{"compound": "Cd2ZnSeTe2", "space_group": "I-4m2, #119", "method": "GGA-PBE", "energy of formation [eV per atom]": -0.51}
{"compound": "Ru2GeTa", "space_group": "P4/mmm, #123", "method": "r²SCAN", "remark": "doubtful", "energy of formation [eV per atom]": -0.30}
{"compound": "TiWGe4", "space_group": "P4/mmm, #123", "method": "MACE-MPA-0 (machine-learned potential)", "energy of formation [eV per atom]": -0.12}
{"compound": "L12 Pt3Cu", "method": "GGA-PBEsol", "energy of formation [eV per atom]": -0.11}
{"compound": "TlSe-type TlInS2", "space_group": "I4/mcm, #140", "method": "r²SCAN", "energy of formation [eV per atom]": -0.69}
{"compound": "RhPtCuAl3", "space_group": "P4mm", "method": "r²SCAN", "energy of formation [eV per atom]": -0.80}
{"compound": "Li8SeS3", "space_group": "Pm-3m, #221", "method": "r²SCAN", "energy of formation [eV per atom]": -1.48}
{"compound": "PtCu2", "space_group": "I4/mmm, #139", "method": "r²SCAN", "energy of formation [eV per atom]": -0.13}
{"compound": "Ti3MoAl2N2", "space_group": "P3m1, #156", "method": "MACE-MPA-0 (machine-learned potential)", "energy of formation [eV per atom]": -0.99}
{"compound": "ScGaAl2N4", "space_group": "P-42m, #111", "method": "GGA-PBEsol", "energy of formation [eV per atom]": -1.25}
{"compound": "TiAgCuW", "space_group": "P4mm, #99", "method": "MACE-MPA-0 (machine-learned potential)", "energy of formation [eV per atom]": 0.12}
{"compound": "Hf3TaB8", "space_group": "P6/mmm, #191", "method": "PET-OMAD-S (machine-learned potential)", "energy of formation [eV per atom]": -0.98}
{"compound": "NaBiTe2", "space_group": "R-3m, #166", "method": "PET-OMat-S (machine-learned potential)", "energy of formation [eV per atom]": -0.54}
{"compound": "ZnS", "space_group": "P63/mmc", "method": "GGA-PBEsol", "energy of formation [eV per atom]": -0.53, "experimental value": "ZnS (phase not stated): formation enthalpy -201 kJ/mol, or -1.042 eV/atom (298 K)"}
{"compound": "Ga3N2Sb", "space_group": "I-4m2, #119", "method": "PET-OMAD-S (machine-learned potential)", "energy of formation [eV per atom]": -0.15}
{"compound": "RhPtIr2", "space_group": "P4/mmm, #123", "method": "PET-OMat-S (machine-learned potential)", "energy of formation [eV per atom]": 0.24}
{"compound": "CaCuS2", "space_group": "P4/mmm, #123", "method": "LDA", "energy of formation [eV per atom]": -1.19}
{"compound": "BaAlGe", "space_group": "P-6m2, #187", "method": "PET-OMAD-S (machine-learned potential)", "energy of formation [eV per atom]": -0.49}
{"compound": "Sc2AlC2", "space_group": "I4/mmm, #139", "method": "PET-OMAD-S (machine-learned potential)", "energy of formation [eV per atom]": -0.46}
{"compound": "Cu3TaS4", "space_group": "I-42m, #121", "method": "r²SCAN", "energy of formation [eV per atom]": -0.68}
{"compound": "TiNbCN", "space_group": "P4/mmm, #123", "method": "MACE-MPA-0 (machine-learned potential)", "energy of formation [eV per atom]": -1.12}
{"compound": "Zr2TaNbN4", "space_group": "P-6m2", "method": "MACE-MPA-0 (machine-learned potential)", "energy of formation [eV per atom]": -1.41}
{"compound": "Nb2HfCN2", "space_group": "I4/mmm, #139", "method": "GGA-PBEsol", "energy of formation [eV per atom]": -1.20}
{"compound": "TaPt2Ga", "space_group": "Fm-3m, #225", "method": "GGA-PBEsol", "energy of formation [eV per atom]": -0.45}
{"compound": "HfZrAlN3", "space_group": "I4mm, #107", "method": "PET-OMAD-S (machine-learned potential)", "energy of formation [eV per atom]": -1.60}
{"compound": "CuRu3", "space_group": "P4/mmm", "method": "SevenNet-l3i5 (machine-learned potential)", "energy of formation [eV per atom]": 0.17}
{"compound": "Mg3ScB8", "space_group": "P6/mmm, #191", "method": "PET-OMAD-S (machine-learned potential)", "energy of formation [eV per atom]": -0.32}
{"compound": "Hf2TiN3", "space_group": "P-3m1, #164", "method": "GGA-PBEsol", "energy of formation [eV per atom]": -1.87}
{"compound": "Cd4SeS3", "space_group": "P-43m, #215", "method": "PBE+D3(BJ)", "remark": "doubtful: it includes the strain energy of another functional's geometry", "energy of formation [eV per atom]": -0.66}
{"compound": "TiZr2N3", "space_group": "I4/mmm, #139", "method": "r²SCAN", "energy of formation [eV per atom]": -1.89}
{"compound": "wolframite-type ScTaO4", "method": "GGA-PBEsol", "energy of formation [eV per atom]": -3.29}
{"compound": "HfGeN2", "space_group": "R3m", "method": "PET-OMat-S (machine-learned potential)", "remark": "doubtful: it relaxed to a cell whose proportions differ from the given one's by over 8%", "energy of formation [eV per atom]": -0.51}